Computed values

## ZrTiNbAu in P4mm
PBEsol+DMFT results
maximum PM-phase persistent d-shell moment: 0.188 Bohr magnetons
highest instantaneous on-site magnetic moment of the d electrons: 1.761 Bohr magnetons
quasiparticle mass renormalisation: 1.121